Simulation summary

Crystal & System & Functional & Remark & Result \\
\hline
α-cristobalite SiO2(101) with 4.9 single silanols per nm² & C atom (in C2H7NSi; bonded to 3 H and N; one of 2 alike) of the adsorbed product of the step O-SiH(NMe2)2* + H → O-SiH(NMe2)* + HNMe2 (earlier: SiH(NMe2)3 binds at O-H and loses NMe2 as HNMe2), coverage 0.61 per nm² & r²SCAN+rVV10 & the product may have lower forms & smallest bond length d(C–H) 1.09 Å; largest bonded C–H distance 1.10 Å; C–N bond length 1.47 Å; z − z(top heavy atom of the adsorbate-free surface) 1.6 Å \\
low-density a-InGaZnO$_{4}$ (ρ = 5.53 g/cm³) & Ga atom (bonded to 5 O; 3.28 Å from the defect) at an O vacancy holding one H (charge +1; as H on metal; the missing O was bonded to 3 In and 1 Ga; nearest metals Ga at 1.9 Å, In at 2.5 Å, In at 2.5 Å, In at 2.6 Å and Ga at 3.3 Å) & HSE06 on r²SCAN geometries & such values missed their lab check; a learned potential made the glass & ⁷¹Ga C_Q 12.1 MHz \\